[r2SCAN] Ge1 O4 Si1 in Cmmm, using the SnSiO4 cell parameters: calculated Eg = 1.87 eV
[PBEsol] YScO4 in Cm, +2% biaxial strain in the (010) plane, other dimensions held: lowest zone-centre optic mode frequency (negative when imaginary) = 156.7 cm-1, average electronic part of the relative permittivity = 4.572, orientationally averaged refractive index in the long-wavelength limit = 2.138